First-principles data

- Be2BrF3 [Ama2, No. 40]: DFT (r2SCAN) volume 16 Å³ per atom